DFT results

| formula | symmetry | case | method | remark | result |
|---|---|---|---|---|---|
| Ba3Ti2MnO9 | P-3m1 | neutral O interstitial, 45-atom cell | vdW-DF-C09 | - | total spin magnetic moment of the cell 9 μ_B; largest local spin magnetic moment μ_spin 2.509 μ_B |
| cubic AlTl₂NaF₆ | Fm3̄m, cubic | Zn_Tl center, on 1 of 8 sublattice sites | MS-B86bl | - | total spin magnetic moment of the cell 0.999 μ_B; largest local spin magnetic moment μ_spin 0.418 μ_B |
| Zn7S4Te3 | R3m | neutral Cu interstitial, 42-atom cell | DFT (LDA) | doubtful | total spin magnetic moment of the cell 0.000 μ_B; largest local spin magnetic moment μ_spin 0.000 μ_B |
| rhombohedral Sn₃TiS₈ | R3̄m, rhombohedral | neutral Tiᵢ center, 24-atom supercell | DFT (LDA) | doubtful | total spin magnetic moment of the cell 0.000 μ_B; largest local spin magnetic moment μ_spin 0.000 μ_B |
| monoclinic AlGa₇N₆P₂ | Pm, monoclinic | neutral V_Ga center (site 4 of 5), 32-atom supercell | DFT-PBEsol | doubtful: the moment doesn't fit the electron count, so bands are partly filled on this k-mesh | total spin magnetic moment of the cell 1.145 μ_B; largest local spin magnetic moment μ_spin 0.192 μ_B |
| LiCl2 | P-1 | Mg substituting for Li, 1 in 8 | DFT (LDA) | - | total spin magnetic moment of the cell 1 μ_B; largest local spin magnetic moment μ_spin 0.428 μ_B |
| rhombohedral CdMgTe₂ | R3m, rhombohedral | Ga_Mg center (site 1 of 2), on 1 of 8 sublattice sites | mBJ | doubtful: the moment doesn't fit the electron count, so bands are partly filled on this k-mesh | total spin magnetic moment of the cell 0.557 μ_B; largest local spin magnetic moment μ_spin 0.154 μ_B |
| triclinic AgV₂O₆ | P1̄, triclinic | neutral v_Ag center, 36-atom supercell | DFT-PBEsol | - | total spin magnetic moment of the cell 1 μ_B; largest local spin magnetic moment μ_spin 0.197 μ_B |
| rhombohedral MgBaS₂O₈ | R3̄, rhombohedral | neutral V_Ba center, 48-atom supercell | DFT (LDA) | - | total spin magnetic moment of the cell 2 μ_B; largest local spin magnetic moment μ_spin 0.127 μ_B |
| Sn2Ge9Si | P3m1 | Ga substituting for Ge (site 7 of 9), 1 in 36 | DFT-r2SCAN | doubtful | total spin magnetic moment of the cell 0.389 μ_B; largest local spin magnetic moment μ_spin 0.019 μ_B |
| TiO2-II | Pbcn | Lu substituting for Ti, 1 in 16 | DFT-r2SCAN | doubtful: the moment doesn't fit the electron count, so bands are partly filled on this k-mesh | total spin magnetic moment of the cell 0.847 μ_B; largest local spin magnetic moment μ_spin 0.071 μ_B |
| monoclinic CdAg₂SiS₃Se | Cm, monoclinic | Sb_Se center, on 1 of 4 sublattice sites | r2SCAN+rVV10 | - | total spin magnetic moment of the cell 1 μ_B; largest local spin magnetic moment μ_spin 0.248 μ_B |
| monoclinic NbTaO₅ | Cc, monoclinic | neutral V_Nb center, 28-atom supercell | MVS | - | total spin magnetic moment of the cell 3 μ_B; largest local spin magnetic moment μ_spin 0.869 μ_B |
| D03 Fe3Ga | Fm-3m | Hg substituting for Ga, 12.5% Hg | AM05 | - | total spin magnetic moment of the cell 48.46 μ_B; largest local spin magnetic moment μ_spin 2.422 μ_B |
| L12 CrPt3 | Pm-3m | In substituting for Cr, 1 in 8 | r2SCAN+rVV10 | doubtful | total spin magnetic moment of the cell 20.97 μ_B |
| tetragonal Al₂MgO₄ | I4₁/amd, tetragonal | Pd_Mg center, on 1 of 4 sublattice sites | DFT-HSE06 | - | total spin magnetic moment of the cell 2 μ_B; largest local spin magnetic moment μ_spin 1.313 μ_B |